DFT results

## bare a-InGaZnO4, surface Ga atom (bonded to 4 O; 2.5 Å below the surface's top heavy atom)
PBEsol ΔSCF on r²SCAN+rVV10 geometries results
remark: its lab check passed, but had no case like this; one small patch, and a learned potential made the glass; its calibration, in a metal, may not carry over
vacuum-referenced Ga 2p3/2 core-level binding energy calibrated against one experimental peak: 1122.51 eV